[PET-OMAD-S (machine-learned potential)] Ga₄Al₃P₇ in R3m, R3m order with 14% unlike pairs: average volume per atom = 20 Å^3/atom
[r2SCAN] HfZr₂N₃ in C2/m, -3% uniaxial strain along [001]: average volume per atom = 12 Å^3/atom